First-principles data

With DFT (PBEsol), we obtain for tetragonal Ti-Cu-Al compound TiCuAl2(110) [P4/mmm, tetragonal] (thickness t = 8.1 Å) an E_surf of 1.6 J m-2.
Calculations on monoclinic hafnium titanium carbide (HfTiC2) [C2/m, monoclinic] with SevenNet-0 (machine-learned potential) yield a ΔH_f of -0.9 eV per atom.
Calculations on Sb substituting for Si in SiGe [P3m1] (1 in 18) with r2SCAN meta-GGA (remark: doubtful) yield an energy of substitution of 1.0 eV.
Calculations on a sheet of Ti2STeSe2 with DFT (PBE) (remark: doubtful: the cell and its end members may not have kept one structure) yield a mixing enthalpy ΔH_mix with respect to Ti2SSe3 and Ti2STe3 in the same 2D structure of -2.368 meV per atom.
Calculations on AlSb [Cmc21] (under +0.5% of biaxial strain in the (11-20) plane) with DFT (PBEsol) yield an a-axis length of 4.335 angstrom, a b lattice parameter of 7.570 angstrom and a cell parameter along the c axis of 7.196 angstrom.
Calculations on orthorhombic Zn2SeS(100) [Pmn21, orthorhombic] (thickness t = 3.9 Å) with DFT (PBEsol) yield a theoretical E_gap of 3.0 eV.
Calculations on boron replacing silicon (B(Si)) in rhombohedral SnSiGe2 [R3m, rhombohedral] (on 1 of 7 sublattice sites) with DFT (PBEsol) (remark: doubtful: it includes the strain energy of another functional's geometry) yield an energy of substitution of 0.9 eV.
With DFT (PBEsol), we obtain for Ge substituting for Al (site 2 of 3) in GaAl3O6 [R3] (1 in 12) an a-axis length of 4.865 angstrom, a cell parameter along the c axis of 13.22 angstrom, an avg. dopant–NN distance (6 neighbors) of 2.065 angstrom and a volume change per atom of 2.130 %.
Calculations on a (110) film of indium(III) arsenide (ca. 11 Å thick, outermost arsenic exchanged for nitrogen) with r2SCAN meta-GGA yield a work function φ of 4.6 eV.
With DFT (PBE), we obtain for a neutral vacancy on the zirconium sublattice (V(Zr)) (14-fold site) in monoclinic zirconium titanium platinum silicide (Zr2TiPtSi4) [Pm, monoclinic] (32-atom simulation cell) (remark: doubtful: the average over energy may be far from the value at the Fermi level itself, and can even change the other way) a D(E) averaged from about 0.4 eV below to about 0.4 eV above E_F of 0.536 states/eV per atom.
With r2SCAN meta-GGA, we obtain for indium replacing hafnium (In(Hf)) in orthorhombic HZO [Pban, orthorhombic] (on 1 of 4 sublattice sites) a total magnetization of the cell of 1 μB and a maximum site-projected spin moment of 0.070 μB.
Calculations on rock salt strontia(110) (thickness t = 7.2 Å) with DFT (PBEsol) yield an ionization energy of 3.2 eV.